DFT results

At the r2SCAN+rVV10 level, RbMnP [P4/nmm, No. 129] shows a mean phonon frequency (Rb) of 86 cm-1, a mean phonon frequency (Mn) of 170 cm-1 and a mean phonon frequency (P) of 238 cm-1.